Calculated properties

optB88-vdW//r2SCAN+rVV10 predicts that the reaction O-H* + Hf(NMe2)4 → O-Hf(NMe2)3* + HNMe2 (Hf(NMe2)4 = tetrakis(dimethylamido)hafnium) at a full inhibitor layer of butyltrihydroxysilane (bound by Si(nBu)(OH)3 + H* → SiC4H11O2* + H2O; 2.8 per nm²), less one molecule per cell, on a-SiO2 slab with 4.1 surface OH per nm² (1.45 nm² supercell) (remark: not checked against measurements; from a constrained structure, not a true saddle; one patch of a glass that a learned potential made; the slab has a lower form) has a transition-state level, with the zero of energy at the separated reactants of -1.80 eV.